Calculated properties

According to transition-state theory on HSE06-D3(BJ)//r2SCAN+rVV10, (cyclopentadienyl)tris(dimethylamido)zirconium adsorbed on amorphous Si₃N₄ with 4.3×10¹⁴ cm⁻² NH₂ and 4.3×10¹⁴ cm⁻² NH (surface cell area 1.16 nm², p = 10 Pa) (remark: not checked against measurements; one patch of a glass that a learned potential made; the slab has a lower form) has a base-10 logarithm of the equilibrium fractional coverage of the intact adsorbate at 250 °C, without reactions of -4.3.
At the transition-state theory on r2SCAN+rVV10 level, benzenethiol adsorbed on bare TiN(100) (1.16 nm² cell, gas at 10 Pa) (remark: not checked against measurements) shows a base-10 logarithm of the equilibrium fractional coverage of the intact adsorbate at 250 °C, without reactions of -2.4.
At the transition-state theory on rev-vdW-DF2//r2SCAN+rVV10 level, MoO2Cl2 adsorbed on a full inhibitor layer of butanoic acid (bound by nPrCOOH + OH* → C4H7O2* + H2O; 3.4 per nm²), less one molecule per cell, on non-crystalline SiO₂ with 4.1 surface OH groups per square nanometer (surface cell area 1.45 nm², p = 10 Pa) (remark: not checked against measurements; one patch of a glass that a learned potential made; the slab has a lower form; with estimated vibrations) shows a base-10 logarithm of the equilibrium fractional coverage of the intact adsorbate at 400 °C, without reactions of -9.1.
According to transition-state theory on optB88-vdW//r2SCAN+rVV10, tricarbonyl(trimethylenemethane)ruthenium adsorbed on a full inhibitor layer of trimethoxy(propyl)silane (bound by Si(nPr)(OMe)3 → SiC5H13O2* + CH2O* + ½ H2; 2.0 per nm²), less one molecule per cell, on clean W(110) (surface cell area 1.48 nm², p = 10 Pa) (remark: not checked against measurements; the adsorbed molecule has taken so much charge that it has all but reacted; the reference layer relaxed to a lower form; with estimated vibrations) has a base-10 logarithm of the equilibrium fractional coverage of the intact adsorbate at 250 °C, without reactions of 0.0.